Computed values

1. orthorhombic magnesium selenite [Pnma, #62]: an optimally tuned hybrid with spin-orbit coupling calculated band gap 6.62 eV
2. rhombohedral As1 H1 Si1 [R-3, #148]: r2SCAN meta-GGA density 3.20 g/cm³, energy above competing phases 44 meV/atom, cohesive energy 3.33 eV/atom